Computed values

We ran DFT (PBEsol) on fluorite-type CuAl2 [Fm-3m] and found that its calculated density is 4.16 g/cm^3, its ΔE vs. competing phases is -28 meV/atom and its electronic DOS g(E_F) is 0.28 per eV per atom. Experimentally, CuAl2 (θ, I4/mcm) has a density of 4.36 g/cm³.

We ran r2SCAN meta-GGA on Cu2HgTiSe4 [I-42m] and found that its mean atomic volume is 23.3 Å³/atom.

When the (10-1) facet of Cs4GaAlSb2Te2 [C2] is calculated with r2SCAN meta-GGA, the surface formation energy is 0.14 J m-2.

We ran r2SCAN meta-GGA on rock-salt CaTe and found that its magnetization M is 0.00 Bohr magnetons per atom.

We ran r2SCAN meta-GGA on ZnAl3GeN5 [P2221] and found that its mean atomic volume is 10.8 Å³/atom.

We ran Boltzmann equation in PET-MAD, on a structure that the potential relaxed and DFT didn't on CuPd4O5 [Cccm] (temperature: 300) and found that its directionally averaged lattice contribution to the thermal conductivity at 300 K (MLFF + BTE) is 35.83 W/mK, its lattice thermal conductivity along the most conductive direction at 300 K from the Boltzmann transport equation with a machine-learned potential is 40.05 W/mK, its phonon thermal conductivity κ_ph in the direction where it is lowest, from the Boltzmann equation with an ML potential at 300 K is 28.89 W/mK, its max-to-min anisotropy ratio of the phonon thermal conductivity at 300 K from BTE calculations with a machine-learned force field is 1.39, its mean lattice contribution to the thermal conductivity at 300 K with all elements monoisotopic (Boltzmann equation, machine-learnt potential) is 38.16 W/mK and its phonon ⟨Γ/ω⟩ at 300 K (MLIP, BTE) is 0.63 %.

We ran r2SCAN meta-GGA on the (113) facet of Ti8NbGa2SbH3 [P4/mmm] and found that its surface formation energy is 1.57 J m-2.

We ran DFT (PBEsol) on Ti3N5 [P4/mmm] and found that its bulk modulus is 206 GPa.